- dititanium nitride in P4_2/mnm, tetragonal, Cl_i, Cl kicks out one N and occupies its site, HCl and H2 partial pressures of 1 bar each, neglecting compound formation: RPBE on rescaled r2SCAN geometries (remark: not checked against measurements; the lowest interstitial has a host atom off its site, which may take a high barrier to reach; in the undisturbed crystal it would dissolve less, bind to vacancies more strongly and perhaps move faster) log₁₀ ceq (dissolved Cl atoms per host atom, T = 100 °C) -46.3, log₁₀ ceq (dissolved Cl atoms per host atom, T = 400 °C) -27.9, log₁₀ ceq (dissolved Cl atoms per host atom, T = 800 °C) -19.3
- tantalum disilicide in P6_222, hexagonal, Cl_i, in equilibrium with HCl and H2 at 1 bar each, compound phases excluded: RPBE on rescaled r2SCAN geometries (remark: not checked against measurements) log₁₀ ceq (dissolved Cl atoms per host atom, T = 100 °C) -107.7, log₁₀ ceq (dissolved Cl atoms per host atom, T = 400 °C) -61.9, log₁₀ ceq (dissolved Cl atoms per host atom, T = 800 °C) -40.6